{"compound": "MnSe4SrY", "space_group": "P2_1/m", "method": "r²SCAN", "mean Mn spin magnetic moment including the spin polarization it induces [μ_B]": 4.68}
{"compound": "BFeO4Pb", "space_group": "Pnma", "method": "r2SCAN+U", "mean Fe spin magnetic moment including the spin polarization it induces [μ_B]": 5}
{"compound": "Sr2CuFeO3S", "space_group": "P4/nmm", "method": "r²SCAN", "mean Fe spin magnetic moment including the spin polarization it induces [μ_B]": 4.8}
{"compound": "CoLaMnP2", "space_group": "I-4m2", "method": "r²SCAN", "mean Mn spin magnetic moment including the spin polarization it induces [μ_B]": 3.03, "mean Co spin magnetic moment including the spin polarization it induces [μ_B]": 1.23}
{"compound": "CeCrSbO6", "space_group": "P-31c", "method": "r2SCAN+U", "mean Cr spin magnetic moment including the spin polarization it induces [μ_B]": 3}
{"compound": "CrCuS4Sn", "space_group": "Imma", "method": "r²SCAN", "mean Cr spin magnetic moment including the spin polarization it induces [μ_B]": 3}
{"compound": "Cl6NaNiRb2", "space_group": "P-3m1", "method": "r²SCAN", "mean Ni spin magnetic moment including the spin polarization it induces [μ_B]": 1}
{"compound": "FeMoO4", "space_group": "C2", "method": "r2SCAN+U", "mean Fe spin magnetic moment including the spin polarization it induces [μ_B]": 4}
{"compound": "Br2Gd2Si", "space_group": "P-3m1", "method": "r2SCAN+rVV10", "mean Gd spin magnetic moment including the spin polarization it induces [μ_B]": 7}
{"compound": "BaO6PtTa", "space_group": "P312", "method": "r²SCAN", "mean Pt spin magnetic moment including the spin polarization it induces [μ_B]": 0.99}
{"compound": "CuMgO6Pt2", "space_group": "Cmmm", "method": "r2SCAN+U", "mean Cu spin magnetic moment including the spin polarization it induces [μ_B]": 1}
{"compound": "Cl6CuFeRb2", "space_group": "Fm-3m", "method": "r2SCAN+U", "mean Fe spin magnetic moment including the spin polarization it induces [μ_B]": 5}
{"compound": "AgCl9Mn2Rb3", "space_group": "P-3m1", "method": "r²SCAN", "mean Mn spin magnetic moment including the spin polarization it induces [μ_B]": 4.49}
{"compound": "FeIn2SbO7", "space_group": "Imma", "method": "r²SCAN", "mean Fe spin magnetic moment including the spin polarization it induces [μ_B]": 4.89}
{"compound": "Ba4Nb3O12Zn", "space_group": "Im-3m", "method": "r²SCAN", "mean Nb spin magnetic moment including the spin polarization it induces [μ_B]": 0.31}
{"compound": "Cl6RbRu", "space_group": "R-3m", "method": "r2SCAN+rVV10", "mean Ru spin magnetic moment including the spin polarization it induces [μ_B]": 3}
{"compound": "Ca3Fe4Si4", "space_group": "I-43m", "method": "r²SCAN", "mean Fe spin magnetic moment including the spin polarization it induces [μ_B]": 2.39}
{"compound": "FeInLi2O14P4", "space_group": "P1", "method": "r2SCAN+U", "mean Fe spin magnetic moment including the spin polarization it induces [μ_B]": 5}
{"compound": "CaFe2Ga9", "space_group": "P6/mmm", "method": "r²SCAN", "mean Fe spin magnetic moment including the spin polarization it induces [μ_B]": 0.84}
{"compound": "Cu2H3KO10Se2", "space_group": "C2/m", "method": "r2SCAN+U", "mean Cu spin magnetic moment including the spin polarization it induces [μ_B]": 1}
{"compound": "Sr2CrPaS6", "space_group": "P21/c", "method": "r²SCAN", "mean Cr spin magnetic moment including the spin polarization it induces [μ_B]": 3}
{"compound": "CaCrF5", "space_group": "P2_1/c", "method": "r2SCAN+U", "mean Cr spin magnetic moment including the spin polarization it induces [μ_B]": 3}
{"compound": "EuRh2Si2", "space_group": "I4/mmm", "method": "r2SCAN+U", "mean Eu spin magnetic moment including the spin polarization it induces [μ_B]": 7.1}
{"compound": "Cd2Cl9MnRb3", "space_group": "P-3m1", "method": "r2SCAN+U+rVV10", "mean Mn spin magnetic moment including the spin polarization it induces [μ_B]": 5}